First-principles data

Task: estimate the r²SCAN result for the neutral point defect Vac_{Fr} in FrHClBr (space group Pm) (32 atoms/cell).
Answer: net magnetic moment of the simulation cell (spin only) 1 Bohr magnetons and maximum site-projected spin moment 0.099 Bohr magnetons

Q: What does HSE06 give for the (001) face of thallium(I) astatide (TlAt) (space group Fm-3m) (film 14.0 angstroms in thickness)?
A: The theoretical E_g is 2.62 eV.

Task: estimate the TPSS result for the point defect Sc_{Te} (3-fold site) in GeAs2Te4 (space group R-3m) (substitution level 1/16).
Answer: theoretical highest occupied to lowest unoccupied eigenvalue gap 0.000 eV

Q: What does MS-B86bl give for the neutral point defect Vac_{Ta} (site 1 of 2) in TiTaNbC3 (space group P3m1) (48-atom supercell, elemental reference states) (remark: doubtful: it includes the strain energy of another functional's geometry)?
A: The defect formation enthalpy ΔH_f is 5.56 eV.

Q: What does LDA give for Rh15Ir2Pt19 (space group P-1) (widely separated impurity pair)?
A: The density of electronic states g(E) within roughly 0.4 eV on either side of the Fermi level is 1.558 states/eV per atom.

Q: What does HSE06 give for HfTi3P2 (space group I4mm)?
A: The density of electronic states g(E) within roughly 0.2 eV on either side of the Fermi level is 0.404 states/eV per atom.

Task: estimate the mBEEF result for the neutral point defect Sc_{La} in LaScNi4 (space group F-43m) (24-atom supercell, elemental reference states) (remark: doubtful: it includes the strain energy of another functional's geometry).
Answer: defect formation enthalpy ΔH_f -0.77 eV

Task: estimate the HSE06 result for MgCd2HgSe4 (space group I-42m).
Answer: theoretical largest E_g near the Fermi energy 1.579 eV and theoretical highest occupied to lowest unoccupied eigenvalue gap 1.579 eV

Task: estimate the vdW-DF3-opt1 result for Mo3S3SeTe2 (space group Cm).
Answer: hole effective mass (harmonic mean over directions) 1.088 m0

Task: estimate the HSE06+D3(BJ) result for tetradymite-type Sb2SeTe2 (space group R-3m).
Answer: theoretical highest occupied to lowest unoccupied eigenvalue gap 0.169 eV

Q: What does HSE06 give for the neutral point defect Vac_{Tl} in TlGeF2Br (space group P-1) (30 atoms/cell)?
A: The theoretical largest E_g near the Fermi energy is 2.289 eV, the theoretical highest occupied to lowest unoccupied eigenvalue gap is 1.482 eV, the net magnetic moment of the simulation cell (spin only) is 1 Bohr magnetons and the maximum site-projected spin moment is 0.189 Bohr magnetons.

Q: What does BEEF-vdW give for BaMg2Au (space group Cmcm)?
A: The theoretical E_g is 0.00 eV.

Q: What does HSE06 give for the (100) surface of ScPd2Cu (space group I4/mmm) (8.0 Å film) (remark: doubtful)?
A: The density of electronic states g(E) within roughly 0.2 eV on either side of the Fermi level is 0.370 states/eV per atom.

Task: estimate the PBEsol result for P substituting for Se (next to 3 Cd and 1 Zn) in Cd3Zn5S5Se3 (space group Pm) (1 in 6) (remark: doubtful).
Answer: energy of substitution 1.71 eV

Q: What does r²SCAN give for Pd7Cu4Ga (space group P-3m1)?
A: The density of electronic states g(E) within roughly 0.4 eV on either side of the Fermi level is 0.548 states/eV per atom.

Q: What does LDA give for BaSrPdAg (space group C2)?
A: The density of electronic states g(E) within roughly 0.4 eV on either side of the Fermi level is 0.521 states/eV per atom.

Q: What does r2SCAN+D3(BJ) give for Na2Li2V4Se5S3 (space group Cm) (remark: doubtful: it includes the strain energy of another functional's geometry)?
A: The ΔE_mix vs. P-3m1 NaLiV2S4 and P-3m1 NaLiV2Se4 is 12.86 meV/atom.

Task: estimate the rMS-RPBEl result for the point defect Mn_{Ta} (site 2 of 2) in 6R-tantalum(IV) selenide (space group R3m) (substitution level 1/8) (remark: doubtful: it includes the strain energy of another functional's geometry).
Answer: energy of substitution 1.17 eV

Task: estimate the PBEsol result for the point defect Ga_{Mo} in wolframite-type magnesium molybdate (space group P2/c) (substitution level 1/4).
Answer: energy of substitution 7.65 eV

Task: estimate the SevenNet-l3i5 (machine-learned potential) result for the point defect Sb_{Pb} in pyrite-type lead(IV) oxide (substitution level 1/8).
Answer: energy of substitution -2.52 eV

Task: estimate the PBEsol result for the point defect Sb_{Ge} in Zr3Ti3Ge2Si (space group P31m) (substitution level 1/12).
Answer: density of electronic states g(E) within roughly 0.4 eV on either side of the Fermi level 0.707 states/eV per atom

Q: What does SevenNet-0 (machine-learned potential) give for the neutral point defect Vac_{S} (next to 1 As and 2 In) in a sheet of InAsS3 (20-atom supercell, elemental reference states)?
A: The defect formation enthalpy ΔH_f is 0.95 eV.

Task: estimate the HSE06 result for the point defect Te_{Br} in H6AlO4Br (space group C2/c) (substitution level 1/4).
Answer: theoretical largest E_g near the Fermi energy 2.904 eV, theoretical highest occupied to lowest unoccupied eigenvalue gap 1.554 eV, net magnetic moment of the simulation cell (spin only) 1 Bohr magnetons and maximum site-projected spin moment 0.397 Bohr magnetons

Q: What does HSE06 give for a neutral Au vacancy (next to 5 Au and 7 Cu) in Au5Cu7 (space group C2/m) (36-atom cell)?
A: The density of electronic states g(E) within roughly 0.4 eV on either side of the Fermi level is 0.228 states/eV per atom.

Q: What does PET-MAD-S 1.6 (machine-learned potential) give for HgP2 (space group P43212)?
A: The elastic constant C44 is 27.35 GPa, the Poisson's ratio (Voigt–Reuss–Hill average) is 0.288, the speed of sound (longitudinal, polycrystalline) is 3.758 km/s, the transverse elastic wave velocity in the polycrystal is 2.049 km/s and the elastic Debye temperature θ_D is 238.3 K.

Q: What does r²SCAN give for Pt4SeS3 (space group Pm-3m)?
A: The compression modulus is 161 GPa.

Q: What does HSE06 give for KCl2F (space group P4/mmm)?
A: The volume per atom is 25.4 Å³ per atom.

Task: estimate the HSE06 result for the (110) surface of RuPtNi2 (space group P4/mmm) (7.4 Å film) (remark: doubtful: it includes the strain energy of another functional's geometry).
Answer: specific surface energy 2.55 J m-2

Task: estimate the WC result for Ag3PtAlGa (space group Pm) (remark: doubtful: it includes the strain energy of another functional's geometry).
Answer: formation energy -0.24 eV per atom

Task: estimate the HSE06 result for K2Y4Cu4Se9 (space group C2/m).
Answer: theoretical largest E_g near the Fermi energy 1.619 eV and theoretical highest occupied to lowest unoccupied eigenvalue gap 1.619 eV

Q: What does HSE06 give for a (001) film of Ba2CoN2 (about 13 Å thick (on the ordered crystal's own axes))?
A: The maximum site-projected spin moment is 0.929 Bohr magnetons.

Task: estimate the rMS-RPBEl result for NaCl-type scandium monoselenide.
Answer: density of electronic states g(E) within roughly 0.4 eV on either side of the Fermi level 0.619 states/eV per atom